First-principles data

Calculations on monoclinic AlFeSi [C2/m] with MACE-MPA-0 (machine-learned potential) yield a VRH shear modulus G of 59.36 GPa, a Young's modulus E in the Hill approximation of 153.1 GPa, a Hill-averaged Poisson ratio of 0.289, a longitudinal sound velocity v<sub>l</sub> (polycrystalline) of 6.695 km/s, an isotropic aggregate V<sub>S</sub> of 3.644 km/s and an elastic Debye temperature θ<sub>D</sub> of 505.4 K.
Calculations on rhombohedral ordered Sr<sub>0.8</sub>Ca<sub>0.2</sub>Te [R-3m] with SevenNet-l3i5 (machine-learned potential) yield a VRH shear modulus G of 15.80 GPa, a Young's modulus E in the Hill approximation of 40.84 GPa, an elastic stiffness constant C<sub>11</sub> of 52.96 GPa, an elastic stiffness constant C<sub>12</sub> of 20.94 GPa, an elastic stiffness constant C<sub>13</sub> of 25.00 GPa and an elastic stiffness constant C<sub>33</sub> of 47.71 GPa.
With MACE-MPA-0 (machine-learned potential), we obtain for monoclinic Cd<sub>2</sub>IrSr<sub>2</sub> [C2/m] (remark: without LO-TO splitting) a maximum zone-center phonon frequency (no LO-TO splitting) of 144 cm^-1.
Calculations on rhombohedral Fe<sub>12</sub>Si<sub>5</sub> [R32] with LAK yield a magnetic moment of 1.7 μB per atom.
With r²SCAN+D4, we obtain for triclinic C<sub>16</sub>H<sub>4</sub>Br<sub>4</sub>N<sub>4</sub> [P-1] ((100)-plane biaxial strain: +3.6%, cell clamped out of plane) (remark: doubtful) a hole effective mass (harmonic mean over directions) of 1.911 m_0.
With SevenNet-l3i5 (machine-learned potential), we obtain for rhombohedral OPZr<sub>3</sub> [R3] (R3 ordering, 62% unlike pairs) a V/N of 18 Å3/atom.
With DD-PBE0, we obtain for hexagonal Hf<sub>2</sub>N<sub>2</sub>Se [P6<sub>3</sub>/mmc] ((0001) in-plane biaxial strain of +1.6%) a calculated smallest valence-to-conduction band gap at the same k-point of 2.398 eV.
With r²SCAN+D3(BJ), we obtain for hexagonal Cl<sub>3</sub>Lu [P6<sub>3</sub>/m] (in the LuBr<sub>3</sub> lattice) an average nearest-neighbor distance of 2.660 Å and an average distance from the Cl site to its 2 nearest neighbors of 2.660 Å.
With PET-OMat-S (machine-learned potential), we obtain for ScIrCoSi [F-43m] a VRH shear modulus G of 53.13 GPa, a Young's modulus E in the Hill approximation of 145.4 GPa, an elastic stiffness constant C<sub>11</sub> of 238.0 GPa, an elastic stiffness constant C<sub>12</sub> of 158.1 GPa, an elastic stiffness constant C<sub>44</sub> of 64.28 GPa and a Hill-averaged Poisson ratio of 0.369.
With HSE06, we obtain for tetragonal Cl<sub>6</sub>HfKRb [I-4] a V/N of 31 Å3/atom.
With r²SCAN, we obtain for tetragonal Cr<sub>3</sub>Ni<sub>2</sub> [P4/mmm] (remark: doubtful) a longitudinal sound velocity v<sub>l</sub> (polycrystalline) of 6.175 km/s, an isotropic aggregate V<sub>S</sub> of 3.530 km/s and an elastic Debye temperature θ<sub>D</sub> of 503.9 K.
With evGW0@r²SCAN, we obtain for monoclinic CaI<sub>4</sub>In<sub>2</sub> [C2/m] a calculated smallest valence-to-conduction band gap at the same k-point of 3.817 eV.
With OFR2, we obtain for cubic O<sub>3</sub>SrTi [Pm-3m] (under +3% shear between [001] and [110]) a threshold energy for strong absorption (10 per micrometer) of 2.742 eV, a R(589 nm) of 22.00 %, a n(589 nm) of 2.767, an imaginary part of the refractive index at 589 nm of 0.003, a n(193 nm) of 1.829 and an imaginary part of the refractive index at 193 nm of 0.740. In experiments on unstrained O3SrTi (cubic perovskite, Pm-3m), the refractive index is 2.38 (single crystal, n0).
Calculations on tetragonal Mo<sub>5</sub>TaW<sub>2</sub> [P4<sub>2</sub>/mmc] with WC (remark: doubtful: it includes the strain energy of another functional's geometry) yield a ΔE relative to the I4/mmm configuration of 0.747 meV/atom.
With rVV10, we obtain for AgH4C2N3O2 [P21/c] a calculated density of 2.654 g/cc, an average nearest-neighbor distance of 1.212 Å, a unit-cell parameter a of 3.889 Å, a unit-cell parameter b of 15.91 Å, a c of 8.914 Å and a cell angle beta (conventional cell) of 107.7 degrees.
Calculations on monoclinic C<sub>22</sub>H<sub>16</sub>N<sub>2</sub> [P2<sub>1</sub>/c] (external pressure of 0.5 GPa) with HSE06+D3 yield a relative volume change of -4.531 %.